RPBE ΔSCF on r2SCAN+rVV10 geometries gives a surface Ni atom (bonded to 4 Si, and to Cl and W of the adsorbate; 0.4 Å above the adsorbate-free surface's top heavy atom) beside reacted WCl6 (split into Cl4W (on Ni and Si) and 2 × Cl (on Si)) on bare NiSi(010), in the setting Pnma, whose b is the shortest axis (coverage 0.89 per nm²) (remark: its lab check passed, but had no case like this; the thin slab distorts; the surface is metastable, as it has a lower form; other products may be lower) a core-level Ni 2p3/2 binding-energy shift (relative to the substrate's own line) of -0.70 eV.